First-principles data

hybrid DFT (HSE06) gives the (101) facet of tetragonal La4YSn3 [I4/mcm] (5.6 Å thick film) a WF of 3.02 eV.

HISS predicts that the (11-20) surface of Mo3Ru2Ni [P-6m2] (6.8 Å film) has a WF of 4.26 eV.

When Ag (fcc, Fm-3m) is measured, the work function is 4.3 eV. PBEsol+D3(BJ) predicts that the (311) surface of Ag [Fm-3m] (9.8 Å film) has a WF of 4.29 eV.

hybrid DFT (HSE06) predicts that the (100) facet of tetragonal Pd3Au [I4/mmm] (9.8 Å thick film) has a WF of 5.19 eV.

DFT-PBEsol gives neutral V_Se in a sheet of Hf3S2SeTe3 (36-atom host supercell) (remark: doubtful) a WF of 4.45 eV.

DFT-PBEsol gives the (100) facet of orthorhombic InAu2Sb [Pmmn] (8.8 Å thick film) a WF of 4.47 eV.

DFT-PBEsol gives the (100) facet of tetragonal YTe2 [P4/nmm] (15.3 Å thick film) a WF of 4.73 eV.

SOGGA predicts that the (11-20) facet of trigonal Ir2RhCo3 [P3m1] (7.9 Å thick film) has a WF of 4.63 eV.

DFT-PBEsol gives the (11-20) facet of hexagonal Ta3AsP2 [P-6m2] (6.6 Å thick film) (remark: doubtful) a WF of 4.51 eV.

hybrid DFT (HSE06) predicts that a (111)-oriented slab of Pd2Ni6N (thickness: approx. 8 Å, indexing: ordered cell) has a WF of 5.13 eV.

r2SCAN+D3(BJ) predicts that an ultrathin sheet of monoclinic Hf3VSe6Te2 [Pm] (2 ML) (remark: doubtful: the run may have ended in a false, metastable or unconverged electronic or spin state) has a WF of 5.65 eV.

r2SCAN+D3(BJ) gives the (11-20) facet of rhombohedral Ca2LaZn2Ga2 [R-3m] (4.4 Å thick film) a WF of 3.12 eV.

DFT (r2SCAN) gives the (0001) surface of MgAg4Al2 [R-3m] (13.9 Å film) (remark: doubtful) a WF of 3.85 eV.

DFT (r2SCAN) gives the (110) facet of tetragonal Ba4SrAu5 [P4/mmm] (5.5 Å thick film) a WF of 2.18 eV.

DFT-PBEsol predicts that the (100) facet of monoclinic AuAsTe [C2/m] (11.5 Å thick film) (remark: doubtful) has a WF of 4.50 eV.

hybrid DFT (HSE06) gives the (10-10) facet of hexagonal YNiIn [P-62m] (6.4 Å thick film) a WF of 2.94 eV.

SG4 predicts that the (110) facet of tetragonal Ca5Pd4Ag [P4/mmm] (9.9 Å thick film) has a WF of 2.88 eV.

hybrid DFT (HSE06) predicts that the (100) surface of V8Ir [I4/mmm] (17.8 Å film) has a WF of 3.84 eV.

r2SCAN+rVV10 predicts that the (10-10) facet of trigonal Rh2Co [P-3m1] (6.8 Å thick film) has a WF of 4.76 eV.

DFT (r2SCAN) gives the (100) facet of tetragonal BaNi2Ga2 [I4/mmm] (8.3 Å thick film) a WF of 3.24 eV.

optPBE-vdW gives the (010) surface of Sr3MgIn [Cmcm] (11.0 Å film) a WF of 2.77 eV.

DFT (r2SCAN) gives the (110) surface of TiTaMnIr [F-43m] (6.5 Å film) (remark: doubtful) a WF of 4.47 eV.

r2SCAN+rVV10 predicts that the (100) facet of tetragonal CaNiAsN [P4/nmm] (7.3 Å thick film) has a WF of 3.21 eV.

DFT-PBEsol predicts that a (010)-oriented slab of Ni5Si (approx. thickness 11 Å, Co instead of the outermost Ni) has a WF of 4.53 eV.